wurtzite boron nitride(11-20) slab, film 12.8 angstroms in thickness | GGA-PBEsol | electron affinity: 2.80 eV; vs measured: BN (cubic, F-43m): electron affinity -0.3 eV
LT-TiPtGe(110) slab, film 8.4 angstroms in thickness | GGA-PBEsol | electron affinity: 4.26 eV
tetragonal GaAl2As3(100) slab (I-4m2, #119), film 8.0 angstroms in thickness | GGA-PBEsol | electron affinity: 4.25 eV
In3Al3Se4Te2, sheet | PBE0@PBE (remark: doubtful) | electron affinity: 3.19 eV
trigonal zirconium molybdate (P-3m1, #164), ultrathin sheet, 1L nanosheet | r2SCAN+rVV10 | electron affinity: 5.49 eV
boron phosphide, ultrathin sheet | GGA-PBE | electron affinity: 4.22 eV
rhombohedral ordered In0.4Ga0.4Al0.2As(11-20) slab (R3m, #160), film 6.3 angstroms in thickness | r²SCAN | electron affinity: 4.62 eV
BiSbSeTe2, neutral antimony-on-bismuth antisite defect (Sb_Bi) in a sheet, 35-atom supercell | HSE (remark: doubtful) | electron affinity: 4.43 eV
orthorhombic ordered Sn0.5Ge0.5(001) slab (Pmma, #51), 6.3 Å film with H-terminated surfaces | r²SCAN | electron affinity: 4.29 eV
In2S3 (R-3c), (10-11) surface, 8.2 Å film | PBE+D3 | electron affinity: 5.30 eV
Hf3S4Se2, neutral sulfur-on-selenium antisite defect (S_Se) (site 1 of 2) in a sheet, 27-atom supercell | GGA-PBE | electron affinity: 5.03 eV
ordered MoSe1.5Te0.5, ultrathin sheet | PBE0@PBE (remark: doubtful) | electron affinity: 2.85 eV
monoclinic ordered Sn0.375Ge0.625S0.375Se0.625 (Pm, #6), ultrathin sheet, 1L nanosheet | rev-vdW-DF2 (remark: doubtful) | electron affinity: 4.05 eV
orthorhombic ordered W0.5Mo0.5Se1.5Te0.5 (Pmn2_1, #31), ultrathin sheet, 2 monolayers | optB88-vdW (remark: doubtful) | electron affinity: 4.56 eV
ferroelectric lithium tantalate(11-20) slab, film 10.3 angstroms in thickness | HSE06@PBE | electron affinity: 2.66 eV
rhombohedral ordered Sn0.25Si0.25Ge0.5(11-20) slab (R3m, #160), 4.2 Å film with H-terminated surfaces | GGA-PBE | electron affinity: 3.22 eV